Computed values

compound & symmetry & method & N 2p orbital occupancy per atom & nitrogen 2p band centre (filled states only, valence band top at zero) [eV] & H 1s orbital occupancy per atom & hydrogen 1s band centre (filled states only, valence band top at zero) [eV] \\
\hline
C6H3KN2O4 & Cc & r²SCAN+rVV10 & 3.6 & -3.35 & 0.6 & -6.29 \\